First-principles data

Crystal & System & Functional & Al 2p3/2 core-level shift with respect to the substrate line [eV] \\
\hline
hydroxylated α-Al2O3(0001), with 5.1 terminal OH and 5.1 bridging OH per nm² & surface Al atom (bonded to 4 O; 1.7 Å below the surface's top heavy atom; one of 7 alike) & PBEsol ΔSCF on r2SCAN+rVV10 geometries & -0.25 \\